DFT results

We ran r²SCAN on Ba3 La1 O4 (space group I4/mmm, tetragonal) and found that its density of states within about 0.2 eV of the Fermi level is 0.234 states/eV per atom. When the (11-20) surface of NbTi2C3 (space group P-3m1) (9.2 Å film) is calculated with r²SCAN, the density of states within about 0.2 eV of the Fermi level is 0.367 states/eV per atom. We ran GGA-PBEsol on the (001) face of Au3 Bi2 In2 (space group C2/m, monoclinic) (film 11.5 angstroms in thickness) and found that its density of states within about 0.2 eV of the Fermi level is 0.437 states/eV per atom. We ran HSE on the (001) face of scandium digermanide (space group Cmcm, orthorhombic) (film 9.4 angstroms in thickness) and found that its density of states within about 0.2 eV of the Fermi level is 0.295 states/eV per atom. We ran r²SCAN on the (11-20) face of Co6 Pd1 (space group R-3m, rhombohedral) (film 6.3 angstroms in thickness) and found that its density of states within about 0.2 eV of the Fermi level is 0.840 states/eV per atom, its spin polarisation near the Fermi level is -67.74 % and its largest spin moment on one atom is 2.136 μB. We ran LDA on the (11-20) face of C1 Ga1 Ti6 (space group R-3, rhombohedral) (film 11.6 angstroms in thickness) and found that its density of states within about 0.2 eV of the Fermi level is 1.249 states/eV per atom. We ran vdW-DF3-opt2 on the (100) face of Nb1 Pd4 (space group I4/m, tetragonal) (film 6.2 angstroms in thickness) and found that its density of states within about 0.2 eV of the Fermi level is 0.942 states/eV per atom. We ran GGA-PBEsol on the (100) face of Ir8 Mo1 (space group I4/mmm, tetragonal) (film 8.1 angstroms in thickness) and found that its density of states within about 0.2 eV of the Fermi level is 1.050 states/eV per atom. When the (100) face of Ag4 Al2 La1 (space group I4/mmm, tetragonal) (film 3.5 angstroms in thickness) is calculated with r²SCAN (remark: doubtful), the density of states within about 0.2 eV of the Fermi level is 0.550 states/eV per atom. We ran r2SCAN+D3(BJ) on the (10-10) face of Cu1 Ge2 Mg3 Y3 (space group P-62m, hexagonal) (film 18.6 angstroms in thickness) and found that its density of states within about 0.2 eV of the Fermi level is 0.367 states/eV per atom. When the (311) face of Ba1 Sr1 (space group Fd-3m, cubic) (film 11.5 angstroms in thickness) is calculated with r²SCAN, the density of states within about 0.2 eV of the Fermi level is 1.547 states/eV per atom. We ran GGA-PBEsol on the (11-20) face of Co1 Ni1 (space group P-6m2, hexagonal) (film 7.4 angstroms in thickness) and found that its density of states within about 0.2 eV of the Fermi level is 1.361 states/eV per atom, its spin polarisation near the Fermi level is -81.40 % and its largest spin moment on one atom is 1.963 μB.